DFT results

r²SCAN predicts that a (11-1)-oriented surface of ZrAsP in C2/m has a surface energy of 0.86 J m-2.
r²SCAN predicts that MnLi31O8Cl16 in P4mm has a maximum local magnetic moment of 4.10 Bohr magnetons and a net magnetization of 0.09 T.
r²SCAN+rVV10 gives the (011) surface of Sr2BeO3 in Cmce a surface energy of 0.96 J m-2.
HSE gives GaBeSiN3 in Pna2_1 a computed lowest direct bandgap of 5.69 eV, a computed E_g^SOC of 5.69 eV, a crystal density of 4.47 g/cm^3 and a ΔE vs. competing phases of 34 meV per atom.
r²SCAN+rVV10 gives AgMgPS4 in I-4 a cell volume per atom of 21.0 Å³ per atom.
r²SCAN gives a (10-12)-oriented surface of Nb10Ge7 in P-31m a work function Φ of 3.86 eV.
GGA-PBEsol predicts that Al16NbLa47 in I4/mmm has a magnetic moment of 0.00 Bohr magnetons per atom.
r²SCAN predicts that Sn3Fe in Cmce has a degree of elongation of the equilibrium particle shape of 1.01, a flatness of the Wulff polyhedron of 1.47, a dominant facet family's share of the equilibrium crystal shape (ECS) area of 30 %, an average surface energy of the equilibrium crystal shape of 0.57 J m-2, a formation energy ΔE_f for a 5 nm crystallite of 0.266 eV/atom and a Wadell sphericity of the Wulff polyhedron of 0.92.